cubic wolfram (W) (Im-3m), step running along the [-111] direction on the (211) facet, no reconstruction, monolayer-high, from the (734) vicinal surface with 15.6 Å wide terraces by DFT (PBEsol) -> E_step(unrelaxed) − E_step(relaxed) per step period -85 meV, number of missing neighbors within 3.28 Å per step period, in excess of those of the terraces 0.00, repeat distance along the step 2.73 angstrom, height difference between adjacent terraces 1.29 angstrom
Co (P63/mmc), step along [-12-10] on the (10-10) surface, unreconstructed, terrace ending in a close pair of planes, one layer high, from the vicinal (40-41) surface with terraces 15.8 Å wide, second lowest-energy edge termination in PBEsol, whose least coordinated atom is Co with 6 neighbours by DFT (PBEsol) -> E_step(unrelaxed) − E_step(relaxed) per step period 129 meV, number of missing neighbors within 2.92 Å per step period, in excess of those of the terraces 3, repeat distance along the step 2.45 angstrom, height difference between adjacent terraces 2.13 angstrom